Computed values

1. TaMo2B2 (P4/mbm), +1.6% biaxial strain in the (001) plane: r²SCAN+SOC (remark: doubtful) energy relative to the unstrained structure 11.39 meV/atom